{"compound": "theta-Al2Cu", "system": "(101)-oriented surface, 5.6 Å thick layer", "method": "PBEsol", "density of states within about 0.2 eV of the Fermi level [states/eV per atom]": 0.416}
{"compound": "Ga2Al3AsSb4", "space_group": "Cm", "method": "LDA", "hole mass (harmonic mean over directions) [m_e]": 0.089}
{"compound": "Pd3AuSn6", "space_group": "R-3m", "method": "PET-OMAD-S (machine-learned potential)", "remark": "without LO-TO splitting", "top optical phonon [cm⁻¹]": 177}
{"compound": "BiSb3Te6", "space_group": "Pm", "system": "ultrathin sheet, 1-layer-thick film", "method": "PET-OMat-S+D3(BJ) (machine-learned potential)", "cleavage energy [J/m²]": 0.38}
{"compound": "weberite-type Ag2ZnAlF7", "system": "substitutional Cd on the Ag site (8-fold site), sublattice concentration 1/8", "method": "HSE06", "calculated widest gap near the Fermi level [eV]": 3.308, "calculated gap between filled and empty levels [eV]": 0.000}
{"compound": "half-Heusler VRuSb", "method": "r²SCAN", "volume [Å³ per atom]": 18.1}
{"compound": "Nb3N2", "space_group": "R-3c", "method": "TM", "density of states within about 0.2 eV of the Fermi level [states/eV per atom]": 0.510}
{"compound": "AgCd2GaO4", "space_group": "Aem2", "method": "LDA", "remark": "doubtful: it includes the strain energy of another functional's geometry", "energy of formation [eV per atom]": -1.20}
{"compound": "ordered LaTe0.75S0.25", "space_group": "R-3m", "system": "(11-20)-oriented surface, 6.5 Å thick layer", "method": "r²SCAN", "work function [eV]": 2.58}
{"compound": "ordered Sn0.0625Ge0.0625Si0.875", "space_group": "I-4m2", "system": "neutral missing Si atom (next to 4 Si), 32-atom host supercell, chemical potentials taken from the elemental phases", "method": "HSE06", "remark": "doubtful: it includes the strain energy of another functional's geometry", "defect formation energy [eV]": 4.07}
{"compound": "RuIr4", "space_group": "I4/m", "system": "(100)-oriented surface, 6.0 Å thick layer", "method": "LDA", "remark": "doubtful: it includes the strain energy of another functional's geometry", "surface energy [J/m²]": 3.92}
{"compound": "MgPt3O6", "space_group": "Cmmm", "system": "Ca substituting for Mg, 1 in 6", "method": "r²SCAN", "substitution energy [eV]": -1.02}
{"compound": "Ru3RhPt", "space_group": "P3m1", "system": "substitutional Pd on the Rh site (next to 6 Rh and 6 Ru), x_Pd = 25%", "method": "rMS-RPBEl", "density of states within about 0.4 eV of the Fermi level [states/eV per atom]": 1.061}
{"compound": "Pb5STe4", "space_group": "C2/m", "method": "PBEsol", "bulk modulus [GPa]": 47}
{"compound": "Ba2MgAu", "space_group": "R3m", "system": "substitutional Pb on the Mg site, sublattice concentration 1/7", "method": "rev-vdW-DF2", "density of states within about 0.4 eV of the Fermi level [states/eV per atom]": 0.942}
{"compound": "PbGeI4", "space_group": "C2/m", "system": "ultrathin sheet, 1-layer-thick film", "method": "r²SCAN+rVV10", "remark": "doubtful", "hole mass (harmonic mean over directions) [m_e]": 0.955}